DFT results

We ran DFT (PBEsol) on a mercury-for-indium substitution (site 1 of 3) in ordered In0.5Ga0.5Sb (space group No. 1) (1/6 substitution) and found that its substitution energy is 0.56 eV. We ran HSE06@PBE on Ga5AlP2As4 (space group No. 146) and found that its calculated widest gap near the Fermi level is 1.637 eV and its calculated gap between filled and empty levels is 1.637 eV.